Simulation summary

formula & symmetry & system & functional & remark & ballistic conductance per unit area across the (001) plane [×10¹⁵ S/m²] & ballistic conductance per unit area across the (110) plane [×10¹⁵ S/m²] & ballistic conductance per unit area across the (111) plane [×10¹⁵ S/m²] \\
\hline
rock-salt YSe & Fm-3m & r2SCAN structure & GGA-PBEsol & the lattice has imaginary phonons at 295 K in one or more functionals & 0.634 & 0.712 & 0.738 \\